Calculated properties

Crystal; Space group; Theory; Largest linear electro-optic coefficient [pm/V]; Largest EO figure of merit n³r [pm/V]; Largest electro-optic n³r normalised to the permittivity along the field [pm/V]
In2SnSe5; P1; r2SCAN and r2SCAN+rVV10; 14.6; 265; 24.3
bismuth aluminum oxide (BiAlO3); R3m; r2SCAN; 21.9; 266; 9.02
ZnGa2GeN4; I-42m; r2SCAN; 0.13; 1.75; 0.17
SrAlSiH; P3m1; r2SCAN; 9.07; 275; 15.6